First-principles data

compound	symmetry	system	theory	result
Cs<sub>2</sub>F<sub>12</sub>Hg<sub>3</sub>Y	R-3m, no. 166	-	r²SCAN	volume-specific absorption cross-section σ<sub>abs</sub>/V of a small sphere in H₂O (400–700 nm) 3.3 μm²/μm³; volume-specific absorption cross-section σ<sub>abs</sub>/V of a small sphere in H₂O (700–1350 nm) 5.5 μm²/μm³
Ni<sub>3</sub>O<sub>24</sub>P<sub>6</sub>Sb<sub>2</sub>V	R3, no. 146	-	r²SCAN+U	computed band gap E<sub>g</sub> 0.5 eV
SCl2	P212121	-	HSE	computed band gap E<sub>g</sub> 3.2 eV
Zr5TaRu6	Immm	-	r²SCAN	mean ε2 over 800–2500 nm (interband only, no Drude term) 32
Cs2CoP4O12	P21/c	-	HSE	computed minimum direct band gap 5.06 eV
Au<sub>2</sub>Ga<sub>5</sub>Mg<sub>5</sub>	C2/m, no. 12	-	r²SCAN	ρλ product along the least favorable axis 17.5 ×10⁻¹⁶ Ω m²
Au<sub>5</sub>Cu<sub>2</sub>Pd<sub>5</sub>	C2/m, no. 12	-	r²SCAN	d<sub>NN</sub>(Cu–Au) 2.69 Å; d<sub>NN</sub>(Pd–Cu) 2.69 Å; d<sub>NN</sub>(Pd–Au) 2.74 Å; minimum Pd–Pd interatomic distance 2.75 Å
Fe<sub>9</sub>ScTi<sub>2</sub>	R-3m, no. 166	-	r²SCAN	plasma energy 3.25 eV; v<sub>F</sub>,rms 3.74 ×10⁵ m/s; interconnect figure of merit ρλ 18.8 ×10⁻¹⁶ Ω m²; lowest plasma frequency ω<sub>p</sub> 2.02 eV; plasma frequency along the direction where it is highest 3.71 eV; ρ<sub>0λ</sub> along the best axis 14.6 ×10⁻¹⁶ Ω m²
IrLa<sub>2</sub>O<sub>6</sub>Zn	R-3, no. 148	-	r²SCAN	cell volume per atom 12 A^3/atom
CoFeGeMn	F-43m, no. 216	-	r²SCAN	N_3d(E<sub>F</sub>) of Mn in states/(eV·Mn atom) 0.36; N_3d(E<sub>F</sub>) of Fe in states/(eV·Fe atom) 0.94; N_3d(E<sub>F</sub>) of Co in states/(eV·Co atom) 0.41; N_4s(E<sub>F</sub>) of Ge in states/(eV·Ge atom) 0.008; N_4p(E<sub>F</sub>) of Ge in states/(eV·Ge atom) 0.12
FI<sub>2</sub>Y	Immm, no. 71	-	r²SCAN+rVV10	cell volume per atom 34 A^3/atom
FLa<sub>3</sub>O<sub>12</sub>Se<sub>4</sub>	P6<sub>3</sub>mc, no. 186	-	r²SCAN	principal EFG component V<sub>zz</sub> at the La site -5.43 ×10²¹ V/m²; asymmetry parameter of the electric field gradient at La 0.37; unsigned quadrupole coupling constant (QCC) of La 27.1 MHz; highest ν<sub>NQR</sub>(La) 5.72 MHz; principal EFG component V<sub>zz</sub> at the F site -2.00 ×10²¹ V/m²; asymmetry parameter of the electric field gradient at F 0.00
CsLuS<sub>3</sub>Zn	Cmcm, no. 63	-	r²SCAN+rVV10	hole eff. mass (a direction) 0.34 mₑ; hole effective mass along [001] 2.0 mₑ; b-axis hole effective mass 7.5 mₑ
CaCs<sub>2</sub>Cu<sub>3</sub>F<sub>12</sub>	R-3m, no. 166	-	HSE	computed single-spin-channel band gap 2.16 eV
Al<sub>2</sub>Br<sub>8</sub>Sr	P2/c, no. 13	-	r²SCAN+rVV10	conduction-band effective mass 0.44 mₑ
Na<sub>3</sub>O<sub>12</sub>Pu<sub>4</sub>	P-1, no. 2	-	r²SCAN	E_above_hull 100 meV atom⁻¹; cohesive energy of the solid 5.35 eV atom⁻¹; mass density 7.32 g cm⁻³; formation enthalpy with spin-orbit coupling -2.777 eV atom⁻¹
Cl<sub>2</sub>Cu<sub>3</sub>Se	Cc, no. 9	-	r²SCAN	computed band gap E<sub>g</sub> 0.0 eV
MgRuSnZr	F-43m, no. 216	-	r²SCAN	∂E<sub>g</sub>/∂p 18.1 meV/GPa; computed dE_g/d ln V -2.49 eV; computed derivative of the smallest direct gap with respect to ln V -2.49 eV; bulk modulus B 137 GPa
NaCoPO4	Pnma	-	HSE	computed minimum direct band gap 4.96 eV
CaHfLa<sub>2</sub>O<sub>6</sub>	P2<sub>1</sub>/c, no. 14	-	r²SCAN	∂E<sub>g</sub>/∂p 7.8 meV/GPa; computed dE_g/d ln V -1.10 eV; computed derivative of the smallest direct gap with respect to ln V -1.23 eV; bulk modulus B 141 GPa
PtSbSe	P2<sub>1</sub>3, no. 198	121Sb Mössbauer resonance	r²SCAN	Sb Mössbauer isomer shift with respect to InSb -1.79 mm/s; e²qQ for Sb -12.22 mm/s; principal EFG component V<sub>zz</sub> at the Sb site 27.9 ×10²¹ V/m²; asymmetry parameter of the electric field gradient at Sb 0.00
Ag<sub>2</sub>H<sub>2</sub>O<sub>7</sub>P<sub>2</sub>	Fddd, no. 70	-	r²SCAN	VB1–VB2 splitting 0.00 eV
PdSbTb	P6<sub>3</sub>/mmc, no. 194	-	r²SCAN	ρλ product along the least favorable axis 87.9 ×10⁻¹⁶ Ω m²
BaNiP	P21/c	-	r²SCAN	real part of the dielectric constant at a wavelength of 633 nm 2.4; imaginary dielectric function ε<sub>2</sub>(633 nm) 9.6